Simulation summary

- monoclinic HfO2 (P2_1/c), (N_{O} + In_{Hf}) complex, q = +3, 3-coordinate O site, point group C1: RPBE at r2SCAN's lattice interatomic distance d_N–O from the defect N, averaged over 2 adjacent O atoms 1.376 Å